Simulation summary

Crystal	Case	Functional	Al–Sb distance to the leaving group [angstrom]	Magnitude of the imaginary vibrational frequency [cm^-1]
first transition state (TS1) along the pathway by which HCl breaks the Al–Sb bond of AlCl2(H2O)-SbH2 (a cluster representing AlSb) in water	3 further explicit waters, etchant at 1 mol/L, its parts already together, direct path with no adduct; at this point: H transfer	B3LYP-D4/C-PCM	2.660	675